compound; space group; system; functional; remark; result; experiment
GeK6NaO8V; P2_1; -; HSE06; -; volume 18.9 Å³ per atom; -
O2Ta; Fm-3m; -; G0W0 from r2SCAN; -; "narrowing of the bands at the Fermi level by G0W0 from r2SCAN 22 %; occupied bandwidth by G0W0 from r2SCAN 0.83 eV; quasiparticle weight Z at the Fermi level by G0W0 from r2SCAN 0.48"; -
ScV2MoC3H; R3m; -; PBEsol with the coupling to phonons; -; Sommerfeld coefficient γ 14.97 mJ/(mol K²); -
Ba4Bi3HgO12; R-3; -; r2SCAN+rVV10; -; "density 8.19 g/cm³; energy above competing phases 8 meV/atom; cohesive energy 4.52 eV/atom; states at Fermi level 0.05 per eV per atom"; -
Cu6O14Sr5; P-1; temperature: 300; Boltzmann equation in PET-MAD, on a structure that the potential relaxed and DFT didn't; -; "mean lattice thermal conductivity at 300 K by the Boltzmann equation in a learned potential 2.22 W/(m K); lattice thermal conductivity in its best direction at 300 K by the Boltzmann equation in a learned potential 2.85 W/(m K); lattice thermal conductivity in its worst direction at 300 K by the Boltzmann equation in a learned potential 1.37 W/(m K); ratio of the best direction's lattice thermal conductivity to the worst's at 300 K by the Boltzmann equation in a learned potential 2.07; mean lattice thermal conductivity with one isotope of each element at 300 K by the Boltzmann equation in a learned potential 2.23 W/(m K); mean width of the phonons, as a share of their frequency, at 300 K by the Boltzmann equation in a learned potential 2.35 %"; -
B2O4Zn; I-4; -; r2SCAN; -; "density 4.32 g/cm³; energy above competing phases 38 meV/atom; cohesive energy 5.92 eV/atom"; B2O4Zn (phase not stated): density 4.2 g/cm³ (single crystal)
Bi2O7Ti2; P3_1; -; r2SCANh; -; "theoretical least direct gap 3.76 eV; theoretical band gap with spin-orbit coupling 3.60 eV; density 7.32 g/cm³; energy above competing phases 24 meV/atom"; "Bi2O7Ti2 (Fd-3m): band gap 3.0 eV; Bi2O7Ti2 (pyrochlore, Fd-3m): band gap 2.8 eV (approximate)"
Na4O3Zn(11-2) surface; Cc; -; r2SCAN; may be polar; surface energy 0.62 J/m²; -